Computed values

Task: estimate the HSE06 result for LaNb7O19 (P1).
Answer: calculated bandgap 3.84 eV

Q: What does HSE06 give for NbNa3O4 (I-43m)?
A: The calculated bandgap is 5.75 eV.